Simulation summary

Crystal, Symmetry, Case, Method, Remark, Result
Au6LiAg, Cmmm, -, vdW-DF-cx, -, mean atomic volume 17.0 Å^3/atom
H6LiNa2Rh, P-3m1, -0.8% biaxial strain in the (0001) plane, PET-MAD-S 1.6 (machine-learned potential), without LO-TO splitting, highest phonon wavenumber at q = 0 (without LO–TO splitting) 1903 cm⁻¹
As3GaIn4P2, Imm2, -, DFT-r2SCAN, without LO-TO splitting, highest phonon wavenumber at q = 0 (without LO–TO splitting) 329 cm⁻¹
barium metatantalate, P-31m, -, DFT-r2SCAN, without LO-TO splitting, highest phonon wavenumber at q = 0 (without LO–TO splitting) 774 cm⁻¹
COZr2, R-3m, -1% uniaxial strain along [0001], HISS+SOC, -, theoretical band-gap energy 0.00 eV
AsCa2Cd2ClS2, Imm2, -, OFR2, doubtful: it includes the strain energy of another functional's geometry, heat of formation -1.31 eV per atom
scheelite-type strontium molybdate, -, "+1.5% biaxial strain in the (001) plane, other dimensions held", DFT-r2SCAN, -, strain energy 3.593 meV/atom; ⟨σ_∥⟩ (tension positive) 2.508 GPa
KNaP2Zn2, P4mm, -, DFT (LDA), -, elastic constant C33 41.66 GPa; elastic constant C44 18.48 GPa; Poisson's ratio (Hill) 0.250; v_L (polycrystal) 4.453 km s⁻¹; transverse wave speed c_T in a polycrystalline solid 2.571 km s⁻¹; elastic Debye temperature θ_D 314.8 K